DFT results

At the WC level, ZnSe [P6_3/mmc, no. 194] (remark: doubtful: it includes the strain energy of another functional's geometry) shows an energy relative to the zinc blende structure of 270.2 meV/atom.